MoS₂, sheet, ΔL/L0 = +1.6% along the in-plane direction orthogonal to a shortest lattice vector, other dimensions clamped by GFN1-xTB (tight binding) → lowest optical phonon at the zone centre (negative if imaginary) 236.2 cm⁻¹
Ga4Al3As7 (R3m), R3m order with 14% unlike pairs by GFN1-xTB (tight binding) → lowest optical phonon at the zone centre (negative if imaginary) 29.60 cm⁻¹
Zn2Hg2SeSTe2 (Pmm2) by Stillinger-Weber (force field) → lowest optical phonon at the zone centre (negative if imaginary) 45.92 cm⁻¹
LiAuO (I4/mmm, tetragonal) by PBE+D3 → lowest optical phonon at the zone centre (negative if imaginary) 45.03 cm⁻¹
Li6CaCl8 (Fm-3m) by MACE-MPA-0 (machine-learned potential) → lowest optical phonon at the zone centre (negative if imaginary) 79.13 cm⁻¹
Na₃AgO (Pm-3m, cubic) by r²SCAN (remark: doubtful: the result may have an error that comes from the set-up or the analysis) → lowest optical phonon at the zone centre (negative if imaginary) 91.85 cm⁻¹
rock-salt AgBr (Fm-3m), +1% biaxial strain in the (111) plane by GFN1-xTB (tight binding) → lowest optical phonon at the zone centre (negative if imaginary) 58.94 cm⁻¹
PtCuAl3 (P3m1), +2% biaxial strain in the (0001) plane, other dimensions held by PET-OMAD-S (machine-learned potential) → lowest optical phonon at the zone centre (negative if imaginary) 92.13 cm⁻¹
NaBi (P4/mmm, tetragonal), at 1.5 gigapascals by PBE → lowest optical phonon at the zone centre (negative if imaginary) 116.1 cm⁻¹
Ti₃MoSe₈ (P-6m2, hexagonal) by GFN1-xTB (tight binding) (remark: doubtful: it relaxed to a cell whose proportions differ from the given one's by over 8%) → lowest optical phonon at the zone centre (negative if imaginary) -33.58 cm⁻¹
Sc₂GaAlO₆ (P-6m2, hexagonal) by PBEsol → lowest optical phonon at the zone centre (negative if imaginary) 125.4 cm⁻¹
B₆N₅P (R32, rhombohedral) by GFN1-xTB (tight binding) → lowest optical phonon at the zone centre (negative if imaginary) -235.3 cm⁻¹
L10 NiFe (P4/mmm, tetragonal), at 6 gigapascals by MACE-MPA-0 (machine-learned potential) → lowest optical phonon at the zone centre (negative if imaginary) 179.2 cm⁻¹
CdI2-type HfS₂, +0.75% shear deformation between [1-100] and [0001] by PBE+D3(BJ) → lowest optical phonon at the zone centre (negative if imaginary) 151.6 cm⁻¹, mean electronic relative permittivity 9.035, long-wavelength refractive index (mean over directions) 3.006; vs experiment: unstrained HfS2 (CdI2 type, P-3m1): electronic permittivity = 6.2 (in the basal plane, 298 K, infrared reflectance); unstrained HfS2 (P-3m1): refractive index = 2.49
hexagonal MoP, biaxially strained by +1.2% in the (0001) plane by SevenNet-l3i5 (machine-learned potential) → lowest optical phonon at the zone centre (negative if imaginary) 323.2 cm⁻¹
Al2SbAs (Pmn21) by r²SCAN → lowest optical phonon at the zone centre (negative if imaginary) 64.46 cm⁻¹
Mn₃Co₃In₂ (P-4m2, tetragonal) by PET-OMat-S (machine-learned potential) → lowest optical phonon at the zone centre (negative if imaginary) 48.29 cm⁻¹
tetragonal CsO₂ (I4/mmm, tetragonal), at 4 gigapascals by r²SCAN → lowest optical phonon at the zone centre (negative if imaginary) 181.3 cm⁻¹
CrZn13 (C2/m) by SevenNet-l3i5 (machine-learned potential) → lowest optical phonon at the zone centre (negative if imaginary) 49.98 cm⁻¹
ordered Hf₀.₂₅Zr₀.₇₅O₂ (I-42m, tetragonal) by r²SCAN → lowest optical phonon at the zone centre (negative if imaginary) 72.90 cm⁻¹
CdHgZnTe₃ (P3m1, trigonal), biaxially strained by -3.6% in the (0001) plane by r²SCAN → lowest optical phonon at the zone centre (negative if imaginary) 20.61 cm⁻¹
Ge₁₁C (P3m1, trigonal) by PBE → lowest optical phonon at the zone centre (negative if imaginary) 39.87 cm⁻¹
GaAs (R-3m) by LDA → lowest optical phonon at the zone centre (negative if imaginary) 51.04 cm⁻¹
BiP₃Se₂Te₄ (Imm2, orthorhombic) by MACE-MPA-0 (machine-learned potential) → lowest optical phonon at the zone centre (negative if imaginary) -120.8 cm⁻¹